Cs2HgTe2 (space group I4/mmm) was studied in MACE-MPA-0 (machine-learned potential) (remark: doubtful: it relaxed to a cell whose proportions differ from the given one's by over 8%), where its shear modulus (Hill average) equals 4.26 GPa, its Young's modulus (Hill average) equals 10.87 GPa, its elastic constant C11 equals 17.06 GPa, its elastic constant C12 equals 10.72 GPa, its elastic constant C13 equals 3.56 GPa and its elastic constant C33 equals 9.75 GPa.